First-principles data

[r2SCAN] (100) TaNb₂CrN₂ surface (P4/nmm, no. 129), 6.1 Å thin film: surface energy per unit area = 2.95 J/m2
[r2SCAN] HgAl₃GaSb₄Te (Pm, no. 6): hole effective mass (harmonic mean over directions) = 0.155 m_e, energy relative to the composition-weighted average of HgGa₄Sb₄Te and HgAl₄Sb₄Te in their R3m forms = -0.357 meV atom⁻¹
[HSE06] Sc₄PdAg₃ (P4/mmm, no. 123), neutral silver-on-scandium antisite defect (Ag_Sc) (8-fold site), periodic cell with 32 atoms: density of states N(E) averaged over approximately EF ± 0.4 eV = 0.595 states/eV per atom
[HSE06] (112̄0) HfAuN surface (R3̄m, no. 166), 10.5 Å thin film: CBM depth below vacuum = 3.66 eV
[vdW-DF-C09] BiIn₂Sb₃Te₉ (Cm, no. 8), 2D form, number of layers: 2: CBM depth below vacuum = 4.79 eV
[MS-PBEl] (100) SrNbIr surface (P4/nmm, no. 129), 11.3 Å thin film (remark: doubtful: it includes the strain energy of another functional's geometry): surface energy per unit area = 1.35 J/m2
[AM05] Co₂Al₂Ge (P3̄m1, no. 164): density of states N(E) averaged over approximately EF ± 0.4 eV = 0.614 states/eV per atom
[PBEsol] (100) In₃NSb₂ surface (I4̄m2, no. 119), 8.4 Å thin film: surface energy per unit area = 0.29 J/m2
[r2SCAN] ordered Ga₀.₄Al₀.₆ (R3̄m, no. 166), neutral aluminum interstitial (Alᵢ), periodic cell with 65 atoms: density of states N(E) averaged over approximately EF ± 0.4 eV = 0.340 states/eV per atom
[LDA] TeAsI (P21/m): me* = 0.21 m_e
[r2SCAN+rVV10] ZrSnO4 (C2/c), (001) surface, 5.7 Å film: CBM depth below vacuum = 3.51 eV
[HSE06] Ba₃Ga₂Ge₂ (Immm, no. 71), tin dopant on a gallium site (Sn_Ga), on 1 of 10 sublattice sites (remark: doubtful: it includes the strain energy of another functional's geometry): substitution energy E_sub = -0.04 eV